With EAM (force field), we obtain for Cu2PtTi (#63) a VRH shear modulus G of 30.99 GPa, a modulus of elasticity (Hill average) of 86.48 GPa, a ν_H of 0.395, an aggregate compressional wave velocity V_P of 3.976 km s⁻¹, a transverse sound velocity v_t of the polycrystalline aggregate of 1.654 km s⁻¹ and a θ_D^el of 233.6 K.

With SevenNet-0 (machine-learned potential), we obtain for Ga2Na5 (#166) a VRH shear modulus G of 5.19 GPa, a modulus of elasticity (Hill average) of 14.01 GPa, a second-order elastic constant C11 of 27.25 GPa, a second-order elastic constant C12 of 12.51 GPa, a second-order elastic constant C13 of 8.25 GPa and a second-order elastic constant C33 of 26.96 GPa.